DFT results

reaction Ru(cod)(CO)3* → Ru(CO)3* + cod* on Ru(0001) precovered with 7.5 CO per nm², 1.59 nm² cell, cod: 1,5-cyclooctadiene; harmonic transition-state theory on r2SCAN+rVV10//rev-vdW-DF2 (remark: the same calculation in rev-vdW-DF2 missed its lab check on clean surfaces' barriers; only an estimate, as no saddle converged; may be too fast, as any rise to the separated fragments isn't counted); log10 of the reaction probability per collision from the gas (300 °C, if the layer doesn't block it): 0.0